Q: What does optB88-vdW//rev-vdW-DF2 give for the CH$_3$CH$_2$OH* → CH$_2$CH$_2$OH* + H* step on the (111) facet of Ir precovered with 1.9 hfac per nm² (1.61 nm² cell, hfac: hexafluoroacetylacetonate) (remark: not checked against measurements)?
A: The reaction energy with each species adsorbed separately is 0.17 eV.

Q: What does optB88-vdW//rev-vdW-DF2 give for the reaction H2* → 2 H* on Rh(211) precovered with 2.2 hfac per nm² (1.78 nm² cell, hfac: hexafluoroacetylacetonate) (remark: not checked against measurements; it may split as it lands; the layer rearranges into a lower form than its reference; the search may have missed a lower arrangement of the layer)?
A: The reaction energy with each species adsorbed separately is -0.56 eV.

Task: estimate the RPBE//rev-vdW-DF2 result for the reaction HCHO* → HCO* + H* on Ru(0001) precovered with 2.9 PF3 per nm² (1.02 nm² cell) (remark: not checked against measurements).
Answer: reaction energy with each species adsorbed separately -0.33 eV